rev-vdW-DF2 run on HfHNCl on Hf/N-terminated HfN(100) finished: d_min(Hf–N), adsorbate Hf to surface N = 2.11 Å, d_min(Hf_ads-Hf_surf) = 2.98 Å, d_min(Cl–Hf), adsorbate Cl to surface Hf = 2.69 Å, d_min(H–Hf), adsorbate H to surface Hf = 2.07 Å, d_min(N–Hf), adsorbate N to surface Hf = 2.01 Å, d_Hf–Cl of the adsorbed species = 2.53 Å